DFT results

TaPO [P2_1/c, no. 14]
functional: MACE-MPA-0 (machine-learned potential)
volume: 14.4 Å³ per atom

Al3NPAs [P3m1, no. 156], biaxial ε∥ = +1%, (0001) plane
functional: DFT (r2SCAN)
volume: 17.8 Å³ per atom

Ni2CuIn [F-43m, no. 216]
functional: DFT (r2SCAN)
volume: 13.0 Å³ per atom

TaNbN [P4/nmm]
functional: DFT (PBE)
volume: 13.2 Å³ per atom